Simulation summary

formula & symmetry & system & theory & remark & γ$_{surf}$ [J/m²] & measured \\
\hline
LiGaSe$_{2}$ (lithium selenogallate) & R3m, rhombohedral & (11$\bar{2}$0) surface, 10.1 Å film & PET-OMAD-S (machine-learned potential) & - & 0.3 & - \\
YAlGe & Cmcm, orthorhombic & (010) surface, 20.6 Å film & GGA-PBE & doubtful: it includes the strain energy of another functional's geometry & 1.2 & - \\
Hf$_{3}$CN$_{2}$ & Immm, orthorhombic & (010) surface, 9.1 Å film & revPBE & doubtful: it includes the strain energy of another functional's geometry & 1.4 & - \\
TiNbO4 & Cmmm & (100) surface, 9.9 Å film & MACE-MPA-0 (machine-learned potential) & - & 0.6 & - \\
PtNiGeSi & Pmc2$_{1}$, orthorhombic & (010) surface, 17.7 Å film & MACE-MPA-0 (machine-learned potential) & - & 1.5 & - \\
Al$_{2}$NP & P3m1, trigonal & (11$\bar{2}$0) surface, 5.2 Å film & r2SCAN+rVV10 & - & 0.9 & - \\
zinc-blende GaP & F-43m & (110) surface, 9.6 Å film & MACE-MPA-0 (machine-learned potential) & - & 0.7 & surface energy = 1.9 J/m² (zinc-blende, (110) face) \\
YNbO$_{4}$ (yttrium orthoniobate) & P2$_{1}$, monoclinic & (100) surface, 15.3 Å film & GGA-PBE & doubtful: it includes the strain energy of another functional's geometry & 0.9 & - \\
LiTlGe & P63mc & (10-10) surface, 15.6 Å film & GGA-PBEsol & - & 0.5 & - \\
Ge3SSeTe (010) & Cm & 10.0 Å film & GGA-PBE & - & 0.2 & - \\
CoAg & P$\bar{6}$m2, hexagonal & (11$\bar{2}$0) surface, 6.7 Å film & GGA-PBEsol & - & 1.3 & - \\
rutile TiO2 & P42/mnm & (101) surface, 7.5 Å film & Buckingham (force field) & - & 1.8 & TiO2 (rutile, P42/mnm): mean surface energy = 2.2 J/m² (surface enthalpy) \\
RbNaF$_{2}$ & P4/mmm, tetragonal & (110) surface, 7.9 Å film & r²SCAN & - & 0.0 & - \\
Ag$_{2}$Se (disilver selenide) & Cmcm, orthorhombic & (010) surface, 7.8 Å film & GGA-PBE & doubtful: it includes the strain energy of another functional's geometry & 0.1 & - \\
NiH & Fm-3m & (001) surface, 5.6 Å film & GGA-PBE & - & 1.3 & - \\
CuO (copper monoxide) & P6$_{3}$mc, hexagonal & (10$\bar{1}$0) surface, 5.4 Å film & MACE-MPA-0 (machine-learned potential) & - & 0.4 & - \\